orthorhombic BaMg2O3 (space group Immm, no. 71), P = 8 GPa
functional: PBEsol
lowest Γ-point phonon frequency excluding acoustic modes (imaginary reported as negative): 127.4 cm-1
orientation-averaged phonon thermal conductivity at 300 K: 13.61 W m⁻¹ K⁻¹
mean κ_lat of the monoisotopic crystal at T = 300 K: 13.91 W m⁻¹ K⁻¹

tetragonal MgAg2GeS4 (space group I-4, no. 82)
functional: r²SCAN+D3(BJ)-ATM
formation enthalpy: -0.71 eV atom⁻¹